At the transition-state theory on r2SCAN+rVV10 level, bis(tert-butylimido)bis(dimethylamido)molybdenum adsorbed on methylated a-SiO2 (SiOCH model) with 2.8 Si-CH3 and 1.4 OH per nm² (1.45 nm² slab cell, gas phase at 10 Pa) (remark: not checked against measurements; one patch of a glass that a learned potential made; the slab may have a lower form) shows a log₁₀ of the equilibrium fractional surface coverage of the undissociated molecule at 250 °C, reactions excluded of -6.7.
At the transition-state theory on optB88-vdW//r2SCAN+rVV10 level, tetrakis(ethylmethylamido)hafnium adsorbed on a full inhibitor layer of butylphosphonic acid (bound by BuPO3H2 → PC4H10O3* + ½ H2; 5.4 per nm²) on pristine W(110) (1.48 nm² slab cell, gas phase at 10 Pa) (remark: not checked against measurements; with estimated vibrations) shows a log₁₀ of the equilibrium fractional surface coverage of the undissociated molecule at 250 °C, reactions excluded of -7.9.